We ran PBEsol+DMFT on Zn at the Co position (Zn_Co) in Y2CoNiB2N2 (P-4m2) (1 in 4) and found that its largest long-lived d-shell local moment in the paramagnetic state is 0.168 μ_B and its largest equal-time local magnetic moment of any d shell is 1.442 μ_B.
When Sr2CoAuN (P4/mmm) is calculated with PBEsol+DMFT, the largest long-lived d-shell local moment in the paramagnetic state is 0.829 μ_B and the largest equal-time local magnetic moment of any d shell is 1.672 μ_B.